orthorhombic barium dibromide, neutral native barium interstitial (Ba_i), Br-rich case, periodic cell with 24 atoms / r2SCAN / formation energy: 10.93 eV
MgCdHgS3 (space group P3m1) / r2SCAN / lattice constant a: 4.124 Å / lattice constant c: 10.06 Å
(100)-oriented Al2BN3 surface (space group Cmc21), 4.5 Å slab / r2SCAN+D4 / ionization potential: 4.63 eV
FeMoSi2, (001) film, about 9 Å thick, orientation given in the ordered crystal's axes, with chromium in place of the outermost molybdenum / r2SCAN / magnetic moment: 0.88 μB/atom